Calculated properties

r2SCAN+rVV10 predicts that a (110)-oriented surface of CrCoP2 (Pmc21) (8.2-Å-thick slab) has a mean density of states in a window of roughly ±0.2 eV centred on E_F of 0.465 states/eV per atom, a spin polarisation in the vicinity of the Fermi level of -28.77 % and a max. atomic spin moment m_s of 2.502 μ_B.
DFT-PBEsol predicts that Zn4NiZr5 (P4/mmm) has a mean density of states in a window of roughly ±0.2 eV centred on E_F of 0.758 states/eV per atom.
MVS predicts that a (110)-oriented surface of Nb2TaTiN4 (P4mm) (10.8-Å-thick slab) has a mean density of states in a window of roughly ±0.2 eV centred on E_F of 0.358 states/eV per atom.
r2SCAN+rVV10 gives a (10-11)-oriented surface of Sn2Ni3 (R-3m) (17.6-Å-thick slab) a mean density of states in a window of roughly ±0.2 eV centred on E_F of 0.641 states/eV per atom.